Simulation summary

crystal; space group; functional; result
HfN4Ti4; I4/m; r2SCAN+rVV10; mean atomic volume 10.9 A^3/atom
Ag2CoO5; C2/c; DFT-r2SCAN; bulk modulus 111 GPa